Simulation summary

Compound; Symmetry; System; measured; Theory; Remark; Result
LiCuAg2Cl4; Amm2; -; -; GFN1-xTB (tight binding); -; relative energy E_rel (reference: I-42m ordering) -1.738 meV per atom
Co3Fe3Ni; I4mm; -; -; PBEsol; -; "C13 171.0 GPa; C33 300.1 GPa; C44 116.7 GPa; largest atomic spin magnetic moment 2.479 Bohr magnetons; ν_H 0.338; polycrystalline longitudinal sound velocity 6.007 km s⁻¹"
B2Mn5; C2/c; -; -; LDA; doubtful; "DOS near E_F (about ±0.4 eV) 1.042 states/eV per atom; spin polarization around the Fermi energy 9.45 %; largest atomic spin magnetic moment 1.521 Bohr magnetons"
Sr2SnBr8; C2/m; -; -; HLE17; -; median of the energy distribution of optical transitions 7.459 eV
CaF6Ge; P-31c; -; -; PBEsol; -; electron effective mass m* 0.72 m_0
Al4As3CdSbSe; Pm; +0.75% (100) biaxial strain; -; HSE06; -; electron effective mass m* 0.13 m_0
SrCl2; P63/mmc; -; SrCl2 (Fm-3m): band gap = 7.5 eV; GW (G0W0 from PBE); -; calculated direct gap E_g,dir 6.003 eV
IrRuY; Imma; -1.2% (001) biaxial strain; -; PET-MAD-S 1.6 (machine-learned potential); -; "energy difference ΔE with respect to the unstrained lattice 3.118 meV per atom; direction-averaged in-plane stress σ_ip (positive for tension) -2.409 GPa"
Co3CuTaTi; R3m; ε = +2.4% along [0001], all other strain components zero; -; r2SCAN; -; "average nearest-neighbour interatomic distance 2.498 angstrom; shortest Co–neighbor distance in the first coordination shell 2.369 angstrom; longest Co–X distance (X = first-shell neighbor) 2.385 angstrom"
ordered Ge0.8Si0.2C; R3m; at 8 GPa; -; HSE06; -; DOS near E_F (about ±0.2 eV) 0.100 states/eV per atom
chalcopyrite AgGaSe2; -; +2.25% shear deformation between [001] and [110]; unstrained AgGaSe2 (chalcopyrite, I-42d): refractive index = 2.57; r2SCAN50; -; "onset energy of strong light absorption (abs. coeff. 10/μm) 4.484 eV; reflectance at 589 nm 16.07 %; refractive index n (λ = 589 nm) 2.338; k (589 nm) 0.000; refractive index n (λ = 193 nm) 2.842; k (193 nm) 1.100"
Nb7Pt; R-3m; -; -; SevenNet-l3i5 (machine-learned potential); -; lowest optical phonon frequency at Γ (imaginary shown as negative) 49.76 cm-1
MnFe3PdNi3; Imm2; -; -; PBEsol; -; average volume per atom 12 Å3/atom
Ti3Nb3Ge4; Amm2; +2% biaxial strain in the (001) plane; -; BEEF-vdW; -; "DOS near E_F (about ±0.2 eV) 0.424 states/eV per atom; energy difference ΔE with respect to the unstrained lattice 10.58 meV per atom; direction-averaged in-plane stress σ_ip (positive for tension) 5.105 GPa"
Ag2AuKS2; C2/c; -; -; MS-B86bl; doubtful: it includes the strain energy of another functional's geometry; ΔE_f -0.4 eV/atom
As6In7N; R3m; -; -; r2SCAN; -; ΔE_f -0.2 eV/atom